Simulation summary

Sc4TiMnCo6 (P-3m1)
functional: r²SCAN
remark: doubtful
atomic volume: 14.6 A^3/atom